PBEsol on r2SCAN geometries predicts that the O primary knock-on atom (PKA) in MgO [Fm-3m, No. 225] (bonded to 6 Mg, 184-atom cell at 0 K, kicked about 3° off [211], 33° from pointing at a bonded neighbour, on a line that passes 1.1 Å from the Mg atom 1.8 Å ahead, one trajectory after a recoil of 42.8 eV) (remark: not checked against measurements) has an energy stored in the relaxed damage of 9.35 eV. HSE06 on r2SCAN geometries gives the N primary knock-on atom (PKA) in Si2N2O (sinoite structure, axes c < b < a, bonded to 3 Si, 200-atom cell at 0 K, kicked about 3° off the line of one of its bonds, towards that neighbour, 3° from pointing at a bonded neighbour, 167° from the c axis, on a line that passes 0.1 Å from the Si atom 1.7 Å ahead, one trajectory after a recoil of 74 eV) (remark: not checked against measurements) an energy stored in the relaxed damage of 9.37 eV. HSE06 on r2SCAN geometries predicts that the S primary knock-on atom (PKA) in WS2 (2H polytype, bonded to 3 W, 168-atom cell at 0 K, at r2SCAN+rVV10's lattice, kicked about 3° off [11-20], 47° from pointing at a bonded neighbour, on a line that passes 0.2 Å from the S atom 3.2 Å ahead, one trajectory after a recoil of 24.8 eV) (remark: not checked against measurements) has an energy stored in the relaxed damage of 6.54 eV. r2SCAN meta-GGA gives the P primary knock-on atom (PKA) in InP [F-43m, No. 216] (bonded to 4 In, 144-atom cell at 0 K, kicked along [-0.08 -1 -0.75], 33° from pointing at a bonded neighbour, on a line that passes 0.7 Å from the P atom 4.1 Å ahead, one trajectory after a recoil of 15.7 eV) (remark: not checked against measurements) an energy stored in the relaxed damage of 3.79 eV. PBEsol on r2SCAN geometries predicts that the Al primary knock-on atom (PKA) in AlSb [F-43m, No. 216] (bonded to 4 Sb, 144-atom cell at 0 K, kicked about 3° off [110], 38° from pointing at a bonded neighbour, on a line that passes 0.2 Å from the Al atom 4.4 Å ahead, one trajectory after a recoil of 11.9 eV) (remark: not checked against measurements) has an energy stored in the relaxed damage of 2.24 eV. HSE06 on r2SCAN geometries predicts that the Te primary knock-on atom (PKA) in Sb2Te3 (tetradymite structure, bonded to 6 Sb, 140-atom cell at 0 K, at r2SCAN+rVV10's lattice, kicked about 3° off the line of one of its bonds, towards that neighbour, 3° from pointing at a bonded neighbour, 132° from the c axis, on a line that passes 0.2 Å from the Sb atom 3.2 Å ahead, one trajectory after a recoil of 9.09 eV) (remark: not checked against measurements) has an energy stored in the relaxed damage of 0.96 eV. r2SCAN molecular dynamics gives the As primary knock-on atom (PKA) in AlAs [F-43m, No. 216] (bonded to 4 Al, 144-atom cell at 0 K, kicked about 3° off [-1-1-1], 3° from pointing at a bonded neighbour, on a line that passes 0.1 Å from the Al atom 2.5 Å ahead) (remark: not checked against measurements) an energy stored in the relaxed damage (after a recoil of 11.9 eV) of 5.43 eV. RPBE on r2SCAN geometries gives a recoiling O atom in InGaZnO4 (layered, Ga/Zn-ordered structure, axes b < a < c, bonded to 1 Ga and 3 In, 182-atom cell at 0 K, kicked along [1 -0.25 -0.31], 65° from pointing at a bonded neighbour, on a line that passes 0.7 Å from the O atom 4.5 Å ahead, one trajectory after a recoil of 13.1 eV) (remark: not checked against measurements; may depend on the k-points and the cell's size) an energy stored in the relaxed damage of 5.88 eV.